BiInSb₂Te₆ [Imm2, orthorhombic] | rVV10 | density of states within about 0.2 eV of the Fermi level 0.469 states/eV per atom
B2 PdIn, +2% biaxial strain in the (111) plane | HSE06 | density of states within about 0.2 eV of the Fermi level 0.270 states/eV per atom | mean Fermi velocity 12.83 10⁵ m/s | energy relative to the unstrained cell 10.24 meV/atom | mean in-plane stress, positive in tension 4.200 GPa